Calculated properties

* orthorhombic CoRuW in #44: PET-OMat-S (machine-learned potential) (remark: without LO-TO splitting) maximum zone-center phonon frequency (no LO-TO splitting) 193 cm^-1
* rhombohedral As₂S₆Ti in #146, (0001) biaxial strain, ε_∥ = +1.5%, ε_⊥ = 0: rVV10 (remark: without LO-TO splitting) maximum zone-center phonon frequency (no LO-TO splitting) 361 cm^-1